Computed values

Calculations on K2NiF4-type Sr₂CrO₄ with r2SCAN+U yield a minimum Cr–O interatomic distance of 1.92 Å and a minimum Sr–O interatomic distance of 2.51 Å.
Calculations on rhombohedral gold chromium sulfide (AuCrS₂) (space group R-3m) with r²SCAN yield a minimum Au–S interatomic distance of 2.30 Å and a minimum Cr–S interatomic distance of 2.40 Å.
With r²SCAN, we obtain for Sr2Cr3As2O2 (space group I4/mmm) a minimum Cr–O interatomic distance of 2.02 Å, a minimum Cr–As interatomic distance of 2.54 Å and a minimum Sr–O interatomic distance of 2.61 Å.
With r²SCAN, we obtain for orthorhombic titanium vanadium carbide (Ti₃VC₄) (space group Cmmm) a minimum V–C interatomic distance of 2.11 Å and a minimum Ti–C interatomic distance of 2.14 Å.
Calculations on monoclinic strontium niobium vanadium oxide (SrNb₂V₂O₁₁) (space group Cm) with r²SCAN yield a minimum V–O interatomic distance of 1.63 Å, a minimum Nb–O interatomic distance of 1.90 Å and a minimum Sr–O interatomic distance of 2.57 Å.
With r²SCAN, we obtain for orthorhombic zirconium chromium phosphide (ZrCrP) (space group Pnma) a minimum Cr–P interatomic distance of 2.45 Å and a minimum Zr–P interatomic distance of 2.68 Å.
With r²SCAN, we obtain for FeSi-type cobalt monosilicide a minimum Co–Si interatomic distance of 2.29 Å.
With r2SCAN+rVV10, we obtain for monoclinic C₅H₇AgO₂ (space group P2₁/c) a minimum H–C interatomic distance of 1.09 Å, a minimum C–O interatomic distance of 1.26 Å, a shortest C–C bond length of 1.35 Å and a minimum Ag–O interatomic distance of 2.22 Å.
Calculations on orthorhombic dichromium pentoxide (space group Cmcm) with r2SCAN+U+rVV10 yield a minimum Cr–O interatomic distance of 1.54 Å.
Calculations on rhombohedral strontium phosphide (Sr₂P) (space group R-3m) with r2SCAN+rVV10 yield a minimum Sr–P interatomic distance of 3.01 Å.
With r²SCAN, we obtain for cubic indium gallium arsenide (InGa₇As₈) (space group F-43m) a minimum Ga–As interatomic distance of 2.45 Å and a minimum In–As interatomic distance of 2.57 Å.
Calculations on beta-copper monoiodide (space group P-3m1) with r2SCAN+rVV10 yield a minimum Cu–I interatomic distance of 2.58 Å.
With r²SCAN, we obtain for hexagonal barium ruthenium oxide (Ba₅Ru₂O₁₀) (space group P6₃/mmc) a minimum Ru–O interatomic distance of 1.89 Å and a minimum Ba–O interatomic distance of 2.42 Å.
With r2SCAN+rVV10, we obtain for rhombohedral Sr-Rh-Zn compound Sr₂RhZn (space group R3m) a minimum Rh–Zn interatomic distance of 2.49 Å, a minimum Sr–Rh interatomic distance of 3.20 Å and a minimum Sr–Zn interatomic distance of 3.20 Å.
With r²SCAN, we obtain for orthorhombic zirconium iron silicide (ZrFeSi) (space group Pnma) a minimum Fe–Si interatomic distance of 2.41 Å and a minimum Zr–Si interatomic distance of 2.71 Å.
Calculations on orthorhombic hafnium pentatelluride (space group Cmcm) with r2SCAN+rVV10 yield a shortest Te–Te bond length of 2.76 Å and a minimum Hf–Te interatomic distance of 2.95 Å.
Calculations on monoclinic strontium vanadium oxide (SrV₄O₈) (space group C2/m) with r2SCAN+U yield a minimum V–O interatomic distance of 1.78 Å and a minimum Sr–O interatomic distance of 2.54 Å.
With r2SCAN+rVV10, we obtain for rhombohedral Ac₂GeI₂ (space group R-3m) a minimum Ac–Ge interatomic distance of 3.19 Å and a minimum Ac–I interatomic distance of 3.42 Å.
With r²SCAN, we obtain for monoclinic Cr₂P₅O₁₆ (space group P2/c) a minimum P–O interatomic distance of 1.49 Å and a minimum Cr–O interatomic distance of 1.88 Å.
With r²SCAN, we obtain for Zr3N4 (space group Pnma) a minimum Zr–N interatomic distance of 2.08 Å.
With r2SCAN+rVV10, we obtain for trigonal calcium subnitride (space group P-3m1) a minimum Ca–N interatomic distance of 2.41 Å.
Calculations on rhombohedral Cu-In compound Cu₁₇In₂ (space group R-3m) with r²SCAN yield a shortest Cu–Cu bond length of 2.40 Å and a minimum Cu–In interatomic distance of 2.90 Å.
With r²SCAN, we obtain for NaCl-type holmium monophosphide a minimum Ho–P interatomic distance of 2.82 Å.
Calculations on tetragonal barium copper sulfide fluoride (space group P4/nmm) with r²SCAN yield a minimum Cu–S interatomic distance of 2.42 Å and a minimum Ba–F interatomic distance of 2.61 Å.